{"compound": "monoclinic AgHgInSe₃", "space_group": "Cm, No. 8", "method": "PET-OMat-S (machine-learned potential)", "V/N [Å³/atom]": 29.6}
{"compound": "trigonal Al₆P₅As", "space_group": "P3m1, No. 156", "system": "at 1 GPa", "method": "r2SCAN meta-GGA", "V/N [Å³/atom]": 20.6}